## tetragonal FeCeGe₃ [I4mm], P = 7.5 GPa
LDA results
atomic volume: 16.3 Å³ per atom

## orthorhombic ScYSi₂ [Amm2]
MS-B86bl results
atomic volume: 20.2 Å³ per atom

## Pb3Mg2S3Se2 [R3m]
r2SCAN results
atomic volume: 24.1 Å³ per atom

## tetragonal InScN₂ [I4₁/amd], P = 7.5 GPa
PBEsol results
theoretical electronic band gap: 1.70 eV

## cubic Ru₂HfGe [Fm-3m]
LDA results
N(E) within ~0.2 eV of EF: 0.092 states/eV per atom

## cubic SnZnRhIr [F-43m]
PET-MAD-S 1.6 (machine-learned potential) results
shear modulus (VRH average): 52.65 GPa
E_VRH: 143.5 GPa
elastic constant C11: 213.1 GPa
elastic constant C12: 155.6 GPa
elastic constant C44: 78.92 GPa
νH: 0.363

## monoclinic SnCdCu₂SeTe₃ [Cm], uniaxial [010] strain of +3%
r2SCAN+SOC results
atomic volume: 29.1 Å³ per atom

## cubic InAu₂ [Fd-3m]
TPSS results
atomic volume: 20.3 Å³ per atom

## 211 MAX phase AlTa₂C
WC results
theoretical electronic band gap: 0.00 eV
experiment: band gap 0 eV (211 MAX phase, a metal, no gap)

## Al2SeSBr2 [P-1]
HSE06+D3 results
unit-cell edge length a: 7.503 Å
unit cell dimension b: 7.500 Å
length of lattice vector c: 8.042 Å
crystal density: 3.114 g/cc
average nearest-neighbor distance: 2.283 Å
average distance d_avg from Se to the 3 nearest atoms: 2.432 Å

## orthorhombic Pd₂MgCa₂ [Immm], +0.8% isotropic strain within the (001) plane
PBEsol results
N(E) within ~0.2 eV of EF: 0.420 states/eV per atom
strain energy Es: 1.104 meV per atom
average in-plane stress (tensile positive): 0.967 GPa

## MgIn [P4/mmm]
HSE06 results
N(E) within ~0.2 eV of EF: 0.355 states/eV per atom
avg. Fermi velocity vF: 14.02 10⁵ m/s

## tetragonal InZnTiHf [P4mm]
PBEsol+DMFT results
maximum long-time d-shell magnetic moment in the paramagnetic phase: 0.516 Bohr magnetons
largest unscreened (instantaneous) d-shell local moment: 1.755 Bohr magnetons
quasiparticle mass enhancement: 1.322

## NbMoRuC [P-6m2]
PBEsol results
resistivity ρ at 300 K: 35.3 micro-ohm cm

## trigonal Al₂NbHf₃ [P-3m1]
PBEsol+DMFT results
maximum long-time d-shell magnetic moment in the paramagnetic phase: 0.202 Bohr magnetons
largest unscreened (instantaneous) d-shell local moment: 1.697 Bohr magnetons
quasiparticle mass enhancement: 1.057

## rhombohedral ZnCd₄S₄Se [R3m], +2.4% isotropic strain within the (0001) plane
Stillinger-Weber (force field) results
atomic volume: 25.3 Å³ per atom

## LaLuAg2O2 [Imma]
optB88-vdW results
atomic volume: 19.4 Å³ per atom

## cubic GaCo₄Ti [F-43m], with the lattice vectors of LuCo₄Ga
LDA (VWN) results
N(E) within ~0.2 eV of EF: 1.544 states/eV per atom
spin polarization ratio near the Fermi energy: -49.11 %
maximum site-projected spin moment: 1.119 Bohr magnetons

## tetragonal PtSO₄ [I-4]
HSE06 results
theoretical minimum direct band gap: 3.755 eV

## orthorhombic Ni₅Mo [Cmmm]
PBEsol results
remark: without LO-TO splitting
highest-frequency Γ mode without LO–TO splitting: 274 cm⁻¹

## tetragonal InAuSc₂ [P4/mmm]
r2SCAN results
product of resistivity and electron mean free path along the c direction: 11.05 10⁻¹⁶ Ω m²

## rhombohedral In₇As₂Sb₅ [R3m]
HSE06 results
theoretical electronic band gap: 0.00 eV

## tetragonal PbSnCd₂As₄ [I-42m]
PET-MAD-S 1.6 (machine-learned potential) results
remark: without LO-TO splitting
highest-frequency Γ mode without LO–TO splitting: 218 cm⁻¹

## tetragonal CdZnHfSc [P4mm], with the lattice vectors of ScHfZnIn
LDA results
theoretical electronic band gap: 0.00 eV